Simulation summary

## NaSrP (P-62m, hexagonal)
r2SCAN meta-GGA results
bulk modulus K: 41 GPa

## CrFe3 (Pm-3m)
r2SCAN meta-GGA results
bulk modulus K: 153 GPa

## TlSc3N2 (P6_3/mmc, hexagonal)
r²SCAN+rVV10 results
bulk modulus K: 134 GPa

## V5SiC2 (Cmcm, orthorhombic)
r2SCAN meta-GGA results
bulk modulus K: 231 GPa